Calculated properties

At the r2SCAN level, migration of the iron interstitial in HfN (space group Fm-3m) shows a Bader charge of Fe in the lowest-energy configuration of -1.45 e, a μ(Fe) in the lowest-energy state of 0 μ_B, a relaxation volume in the lowest-energy state of 21.3 Å3, a d_min(Fe-N) in the lowest-energy configuration of 1.79 Å and a d_min(Fe-Hf) in the lowest-energy configuration of 2.28 Å.
At the r2SCAN level, Fe migration by the vacancy mechanism in CoSi2 (space group Fm-3m) (on Co's site, paired with a vacancy of Co) shows a Bader charge of Fe in the lowest-energy configuration of -0.91 e, a μ(Fe) in the lowest-energy state of 0 μ_B, a relaxation volume in the lowest-energy state of -2.9 Å3 and a d_min(Fe-Si) in the lowest-energy configuration of 2.26 Å.
According to r2SCAN, vacancy-mediated migration of iron in TaSi2 (space group P6222) (on the Ta sublattice, in a pair with one Ta vacancy) has a Bader charge of Fe in the lowest-energy configuration of 0.14 e, a μ(Fe) in the lowest-energy state of 1.76 μ_B, a relaxation volume in the lowest-energy state of -11.4 Å3, a d_min(Fe-Si) in the lowest-energy configuration of 2.51 Å and a d_min(Fe-Ta) in the lowest-energy configuration of 3.20 Å.
According to r2SCAN, the iron interstitial in Ta2C (space group P-3m1) has a QTAIM atomic charge q(Fe) of -1.34 e, a local magnetic moment on Fe of 1.78 μ_B, a relaxation volume of 15.0 Å3, a nearest Fe–Ta separation of 2.33 Å and a nearest Fe–C separation of 2.48 Å.